DFT results

Hf₂TaN₄ [Fd3̄m], (100) face; DFT (r2SCAN); r²SCAN adsorption energy of H -0.75 eV; r²SCAN adsorption energy of S -2.15 eV; difference in adsorption energies (H minus S) at the r²SCAN level 1.40 eV
RhPt [R3̄m]; DFT (r2SCAN); r²SCAN adsorption energy of H -0.582 eV; r2SCAN adsorption energy of H relative to that of CO 1.47 eV
Zr₂TiN₂ [C2/m], (010) face; DFT (r2SCAN); r²SCAN adsorption energy of H -1.04 eV; r²SCAN adsorption energy of S -3.88 eV; difference in adsorption energies (H minus S) at the r²SCAN level 2.84 eV
Fe₇Al [I4/mmm], (001) face; DFT (r2SCAN); r²SCAN adsorption energy of H -0.33 eV; CH₃ adsorption energy (r2SCAN) 0.40 eV; r2SCAN adsorption energy of H relative to that of CH₃ -0.73 eV